Formula	System	Functional	Remark	Reaction energy for separately adsorbed reactants and products [eV]
elementary step HCOOH* + O* ⟶ HCOO* + OH* on O-precovered Ru(0001) at 11.8 O per nm²	surface cell area 1.02 nm²	rev-vdW-DF2	not checked against measurements	-0.11
the reaction MoCp(CO)2(NO)* + H* → Mo(CO)2(NO)* + CpH* on Mo(110)	-	rev-vdW-DF2	this method puts whole depositions too far uphill	0.87